{"formula": "MgPt₅Ga", "sg": "P4/mmm, No. 123", "case": "substitutional Al impurity at the Ga site (Al_{Ga}), 1 in 4", "xc": "v2-sregTM", "density of states within about 0.4 eV of the Fermi level [states/eV per atom]": 0.729}
{"formula": "Sr₈ZnAg", "sg": "Cmmm, No. 65", "xc": "PET-OMat-S (machine-learned potential)", "energy of formation [eV/atom]": -0.1}
{"formula": "(110) Ca₃Mg₂Al surface", "sg": "P4/mmm, No. 123", "case": "10.8 Å film", "xc": "HSE06 hybrid DFT", "density of states within about 0.2 eV of the Fermi level [states/eV per atom]": 0.521}
{"formula": "(100) Fe₃Co₂Pt₄ surface", "sg": "C2/m, No. 12", "case": "7.9 Å film", "xc": "BLYP", "density of states within about 0.2 eV of the Fermi level [states/eV per atom]": 0.985, "spin polarisation near the Fermi level [%]": -56.77, "largest spin moment on one atom [μB]": 3.101}
{"formula": "CsVCl6", "sg": "F-43m", "xc": "DFT (PBEsol)", "remark": "without LO-TO splitting", "top optical phonon [cm-1]": 340}
{"formula": "SrRuRhP2", "sg": "I-4m2", "case": "Hf substituting for Sr, 1 in 5", "xc": "SOGGA", "density of states within about 0.4 eV of the Fermi level [states/eV per atom]": 0.484}
{"formula": "Zr₃Ni₄Si₄", "sg": "Immm, No. 71", "xc": "r2SCAN meta-GGA", "energy of formation [eV/atom]": -0.9}
{"formula": "(110) ScAu₂Zn surface", "sg": "Fm3̄m, No. 225", "case": "9.2 Å film", "xc": "DFT (PBEsol)", "work function [eV]": 4.1}
{"formula": "Zn₂Sn₂AsSb₃", "sg": "C2, No. 5", "case": "substitutional In impurity at the Sn site (In_{Sn}), 1 in 8", "xc": "HSE06 hybrid DFT", "calculated widest gap near the Fermi level [eV]": 0.347, "calculated gap between filled and empty levels [eV]": 0.000}
{"formula": "mitrofanovite Pt3Te4", "sg": "R-3m", "case": "(11-20) surface, 6.0 Å film", "xc": "PET-MAD-S 1.6 (machine-learned potential)", "surface energy [J/m2]": 0.9}
{"formula": "ordered InP₀.₅As₀.₅", "sg": "P1, No. 1", "xc": "HSE06 hybrid DFT", "calculated widest gap near the Fermi level [eV]": 0.832, "calculated gap between filled and empty levels [eV]": 0.832}
{"formula": "(100) GdCuOSe surface", "sg": "P4/nmm, No. 129", "case": "7.8 Å film", "xc": "HISS", "electron affinity [eV]": 2.2}
{"formula": "La₄AgAuSi₄", "sg": "Cm, No. 8", "xc": "HSEsol", "calculated band gap [eV]": 0.0}
{"formula": "(010) MnCoB₂ surface", "sg": "Pmc2₁, No. 26", "case": "4.0 Å film", "xc": "r2SCAN meta-GGA", "net moment [μB/atom]": 1.0}
{"formula": "(111) La₆In₂N surface", "sg": "Fm3̄m, No. 225", "case": "5.8 Å film", "xc": "r2SCAN meta-GGA", "work function [eV]": 2.9}
{"formula": "HfPd₂Cu", "case": "(100) film, about 8 Å thick ({110} on the underlying tetragonal axes), with Au for the outermost Cu", "xc": "DFT (PBEsol)", "density of states within about 0.2 eV of the Fermi level [states/eV per atom]": 0.767}